First-principles data

| Crystal | Symmetry | Case | Functional | Result |
|---|---|---|---|---|
| TiMo₃N₄ | No. 194 | C(N) defect (next to 6 Mo), 4.17% C | HSE12 | N(E) within ~0.4 eV of EF 0.348 states/eV per atom |
| Mn₂Al₅ | No. 166 | V(Al)[0] defect (14-fold site), 28-atom cell | DFT-PBEsol | N(E) within ~0.4 eV of EF 0.750 states/eV per atom |
| Ag₆TeO₈ | No. 148 | Hᵢ[0] defect, 30-atom cell | DFT-PBEsol | N(E) within ~0.4 eV of EF 0.347 states/eV per atom |
| FeIr₃ | No. 221 | - | HISS | N(E) within ~0.4 eV of EF 0.560 states/eV per atom; spin polarization near the Fermi level -12.63 %; largest atomic spin magnetic moment 3.709 μB |